DFT results

Formula	Space group	Functional	Volume [Å³/atom]
BiGeSe4	P21/c	r²SCAN+rVV10	28.4
Co3ZnGa3	Pmc21, orthorhombic	r2SCAN	12.8
GaSi	C2221, orthorhombic	r2SCAN	20.1
AgSnTe2	Pmmn, orthorhombic	r²SCAN+rVV10	27.3